Formula; Symmetry; Method; Remark; Result
V2ZnSi3; C2; r²SCAN; -; "largest atomic moment 0.52 μB; magnetisation 0.02 T; size of the spin polarisation at Fermi level 6 %"
YMn2CmO3Se2; C222; HSE06; -; "calculated least direct gap 2.90 eV; density 6.85 g/cm³; energy above competing phases 60 meV/atom"
KBa3Ni2Sb2O12; R3m; r²SCAN; -; volume 14 Å³/atom
Ca2Gd2O5; C2/m; r²SCAN; -; calculated least direct gap 3.71 eV
Cu2Hg2SiSe5; C2; r2SCAN+rVV10; -; energy of formation -0.3 eV/atom
YAu2O4; C2/c; r²SCAN; not an altermagnet; "spin polarisation of a current along its best direction 0.00 %; largest altermagnetic splitting 0.00 eV; mean altermagnetic splitting 0.000 eV"
CaSnGe6Se8; Immm; r²SCAN; -; energy of formation -0.4 eV/atom
Sc2Ge5; C2/m; r²SCAN; -; "density 5.21 g/cm³; energy above competing phases 86 meV/atom; cohesive energy 4.35 eV/atom; states at Fermi level 0.25 per eV per atom"
OsNbO4; I41md; r²SCAN; -; net moment 0.0 μB/atom
MgMn3O4; P-43m; r²SCAN; -; energy of formation -2.1 eV/atom
Cu2Cd2O5; R-3m; r²SCAN; the magnetic order is undecided; net moment 0.1 μB/atom
Gd2SnO4; Immm; r2SCAN+rVV10; -; calculated least direct gap 0.43 eV
In2SnTe(110) surface; I-42d; r²SCAN; -; surface energy 0.4 J/m2
Ta3Ru4Ge(211) surface; Im-3m; PBEsol; -; surface energy 1.9 J/m2
Na3SrCrW2ReO12; P2/c; r2SCAN+U; -; volume 11 Å³/atom
CoNi3Ge2; P-3m1; r²SCAN; -; volume 12 Å³/atom